Calculated properties

SiO2(001) [I-42d]/Ni(100) [Fm-3m] stack; r²SCAN+rVV10 (remark: this method missed its lab check); total (electronic + ionic) out-of-plane dielectric constant of the film: 4.02
substitutional Hf on the Ni site at the NiSi0.5Ge0.5(10-1)/Si0.5Ge0.5(111) interface, 1.88×10¹⁴/cm²; hybrid DFT (HSE06) (remark: another sort of site lies lower; a lone dopant may differ; an idealized interface; the same calculation in r2SCAN failed its lab check); substitutional impurity energy on the nickel site in the second atomic plane of NiSi0.5Ge0.5, referenced to the principal interface site: 0.00 eV; energy at the Ni site in bulk NiSi0.5Ge0.5 relative to the main interface site: 1.67 eV
TaNi3(001) [Pmmn]/MgCN2(01-12) [R-3m] stack; r²SCAN+rVV10 (remark: this method failed a lab check: work of separation); work per unit area to separate the interface into two free surfaces: 1.02 J/m^2
ReB2 contact to 6H-SiC(0001); DFT (r2SCAN); specific interfacial energy: 2.06 J/m^2
YB6(111) [Pm-3m]/ScSb(100) [Fm-3m] stack; r²SCAN+rVV10; work per unit area to separate the interface into two free surfaces: 1.04 J/m^2; shortest interatomic distance across the interface: 2.36 Å; ΔΦ (YB6 relative to ScSb): 0.00 eV
TaO2(100) [P42/mnm]/AlGa3N4(010) [Cm] [wurtzite (11-20)] contact; r²SCAN+rVV10 with HSE06 band edges (remark: this method failed a lab check: a barrier's change between two metals on one substrate); Schottky barrier height for electrons: 0.24 eV; Schottky barrier height for holes: 3.49 eV
Zr3GeO8(101) [I-42m]/Al(111) [Fm-3m] stack, which rearranged; r²SCAN+rVV10 (remark: an idealized interface; this method failed its lab check); inverse interfacial capacitance density in the static limit: 0.4 m²/F; ΔEOT in the static (relaxed-ion) limit: 0.1 Å
Pnma Sr3GeO(100) on F-43m CdS(110); r²SCAN+rVV10; work per unit area to separate the interface into two free surfaces: 1.46 J/m^2; shortest interatomic distance across the interface: 2.50 Å; interfacial dipole energy: -2.71 eV